DFT results

* isolated Os adatom on Ag(111): r²SCAN+rVV10 distance to the nearest Ag atom (at the easiest hop's saddle) 2.61 Å, height above the clean surface's outermost atom (at the easiest hop's saddle) 1.92 Å, Bader charge (at the easiest hop's saddle) -0.04 e, magnitude of its Hirshfeld spin moment (at the easiest hop's saddle) 2.96 μB